First-principles data

1. rhombohedral Cd2BaLi2Ge2 [R-3m]: LDA DOS near E_F (about ±0.2 eV) 0.256 states/eV per atom
2. Ca4Al2N, (110) film, about 8 Å thick (on the ordered crystal's own axes): r²SCAN DOS near E_F (about ±0.2 eV) 0.401 states/eV per atom
3. Pd2NiF8 [C2/m], (100) surface, 4.5 Å film: GGA-PBEsol (remark: not the ground state) DOS near E_F (about ±0.2 eV) 0.865 states/eV per atom, spin polarisation in the vicinity of the Fermi level -27.76 %, largest atomic spin magnetic moment 0.612 μ_B
4. tetragonal In4Ag [I4/m]: optB88-vdW DOS near E_F (about ±0.2 eV) 0.452 states/eV per atom
5. monoclinic ZnIrCa4 [C2/c], (001) facet, 11.0 Å film: GAM DOS near E_F (about ±0.2 eV) 0.771 states/eV per atom
6. tetragonal Zn4CoHf5 [P4/mmm], (110) facet, 9.1 Å film: GGA-PBEsol DOS near E_F (about ±0.2 eV) 0.932 states/eV per atom
7. cubic GaTi3 [Pm-3m]: LDA DOS near E_F (about ±0.2 eV) 0.982 states/eV per atom
8. Ir2PdSi2 [P4/mbm], (100) surface, 17.5 Å film: GGA-PBEsol DOS near E_F (about ±0.2 eV) 0.421 states/eV per atom